DFT (r2SCAN) run on zirconium phosphate sulfate in Pc, #7 finished: 2p-projected electron count per O site in the occupied bands = 4.9, oxygen 2p band centre (filled states only, valence band top at zero) = -2.80 eV
DFT (r2SCAN) run on Sr₃AuIn₃ in C2/m, #12 finished: density of electronic states at ε_F = 0.62 per eV per atom
r2SCAN+rVV10 run on K₂Sc₂Sb₂S in I4/mmm, #139 finished: density of states at the Fermi level with spin-orbit coupling = 0.17 per eV per atom
DFT (r2SCAN) run on Mg₆IrPd₅ in Cmmm, #65, Mössbauer signal from 193Ir nuclei finished: δ_IS (Ir, rel. to Ir metal) = -0.14 mm/s
DFT (r2SCAN) run on YAm2O6 in Immm finished: real part of the dielectric function at 633 nm = 2.0, imaginary permittivity ε″ at 633 nm = 2.9
DFT (r2SCAN) run on Sr₂PdPt in P4/mmm, #123 finished: density of states at the Fermi level with spin-orbit coupling = 0.26 per eV per atom
DFT (r2SCAN) run on Ag₃Zn₂ in Immm, #71 finished: 450 nm reflectance = 65 %, 550 nm reflectance = 76 %, 633 nm reflectance = 84 %, 650 nm reflectance = 86 %
DFT (r2SCAN) run on Ca₂CuSi₂ in C2/m, #12 finished: volume-normalised absorption cross-section of a small spherical particle in water over 400–700 nm = 12 μm²/μm³, volume-normalised absorption cross-section of a small spherical particle in water over 700–1350 nm = 7.2 μm²/μm³
DFT (r2SCAN) run on Zr₄BN₂ in Cmcm, #63 finished: average QTAIM charge of Zr = 1.50 e, average QTAIM charge of B = -2.09 e, average QTAIM charge of N = -1.96 e
hybrid DFT (HSE06) run on GdV2O4 in C2 finished: largest magnitude of the magnetisation integrated over one Gd-centred atomic sphere = 6.85 μB, largest magnitude of the magnetisation integrated over one V-centred atomic sphere = 1.84 μB
DFT (r2SCAN) run on ScIn₂ in I4₁/amd, #141 finished: V/N = 22.6 Å^3/atom
DFT (r2SCAN) run on La2CoPt3Ge4 in P-4m2 (remark: metallic, and in good metals electrons carry most of the heat) finished: B/G ratio = 2.53, longitudinal sound velocity = 4.31 km/s, transverse sound velocity = 2.19 km/s, Debye sound velocity v_D = 2.46 km/s, θ_D = 274 K, glass limit of κ_lat = 0.68 W m-1 K-1
r2SCAN+rVV10 run on Rb2IrBr2Cl4 in I4/mmm finished: magnetic moment at the Ir site = 0.50 μB, magnetic moment at the Br site = 0.07 μB, magnetic moment at the Cl site = 0.03 μB
DFT (r2SCAN) run on Ti₂VIr in P4/mmm, #123 finished: principal component of the electric field gradient at the titanium site = 0.28 ×10²¹ V/m², asymmetry parameter of the electric field gradient at Ti = 0.00, magnitude of C_Q(Ti) = 1.70 MHz, highest-frequency Ti NQR line = 0.364 MHz, principal component of the electric field gradient at the vanadium site = 4.59 ×10²¹ V/m², asymmetry parameter of the electric field gradient at V = 0.00
r2SCAN+rVV10 run on RbAlP₂S₇ in C2, #5 finished: shortest P–S bond length = 2.02 angstrom, shortest Al–S bond length = 2.40 angstrom, shortest Rb–S bond length = 3.41 angstrom
DFT (r2SCAN) run on K₃PdF₆ in P2₁/c, #14 finished: hole effective mass along the b axis = 8.1 m0, effective hole mass parallel to a = 10 m0
DFT (r2SCAN) run on CoNi₂Bi₂S₂ in C2/m, #12 finished: shortest Co–S bond length = 2.17 angstrom, shortest Ni–S bond length = 2.17 angstrom, shortest Ni–Bi bond length = 2.72 angstrom, shortest Co–Bi bond length = 2.77 angstrom
DFT (r2SCAN) run on GdCuIn in P-62m, #189 finished: 5s-projected electron count per In site in the occupied bands = 1.1, centroid of the occupied In 5s PDOS (E_F = 0) = -5.86 eV, 5p-projected electron count per In site in the occupied bands = 2.4, centroid of the occupied In 5p PDOS (E_F = 0) = -2.43 eV
DFT (r2SCAN) run on V₃C₂As in P6₃/mmc, #194 finished: 450 nm reflectance = 45 %, 550 nm reflectance = 48 %, 633 nm reflectance = 62 %, 650 nm reflectance = 64 %
r2SCAN+rVV10 run on Lu₂NBr₃ in C2/m, #12 finished: 4p-projected electron count per Br site in the occupied bands = 5.3, bromine 4p band centre (filled states only, valence band top at zero) = -2.70 eV
r2SCAN+rVV10 run on La6SnS5 in C2/m finished: plasma frequency ω_p = 3.34 eV, root-mean-square Fermi velocity = 5.12 ×10⁵ m/s, interconnect figure of merit ρλ = 23.5 ×10⁻¹⁶ Ω m², smallest intraband plasma frequency = 3.18 eV, highest plasma frequency ω_p in any direction = 3.63 eV, best-axis ρλ = 20.7 ×10⁻¹⁶ Ω m²
r2SCAN + SOC run on Cs2NaSc3F12 in R-3m finished: spin splitting of the valence band = 0.00 meV, spin-splitting coefficient α_VB = 0.00 eV Å, spin-orbit-induced spin splitting in the conduction band = 0.00 meV, spin-splitting strength α in the conduction band = 0.00 eV Å
DFT (r2SCAN) run on NiGeAs₄ in P2₁/c, #14 finished: centroid of the occupied As 4s PDOS (E_F = 0) = -11.02 eV, 4p-projected electron count per As site in the occupied bands = 3.4, centroid of the occupied As 4p PDOS (E_F = 0) = -3.64 eV
r2SCAN+rVV10 run on CuICl in P-1, #2 finished: magnetic moment per atom = 0.00 μB/atom